[r²SCAN+SOC] BiMgO2F (P4mm, No. 99), electron transport: Seebeck coefficient at room temperature and a carrier concentration of 1e+18 cm⁻³ = -413 μV/K, Seebeck coefficient at room temperature and a carrier concentration of 1e+19 cm⁻³ = -218 μV/K, Seebeck coefficient at room temperature and a carrier concentration of 1e+20 cm⁻³ = -64 μV/K
[r2SCAN meta-GGA] BaAgB3S6 (Cc, No. 9): ωLO,max = 952 cm⁻¹
[r2SCAN meta-GGA] MoCr2Si6 (C222, No. 21), temperature: 600 K: frequency ω at which the normalized cumulative κL reaches 50% = 137 cm⁻¹, frequency ω at which the normalized cumulative κL reaches 90% = 293 cm⁻¹
[r2SCAN meta-GGA] BaHf(BO3)2 (R-3c): αa (300 K) = 4.7 ×10⁻⁶ K⁻¹, linear thermal expansion coefficient αb at room temperature = 4.7 ×10⁻⁶ K⁻¹, linear thermal expansion coefficient along the c axis at room temperature = 4.8 ×10⁻⁶ K⁻¹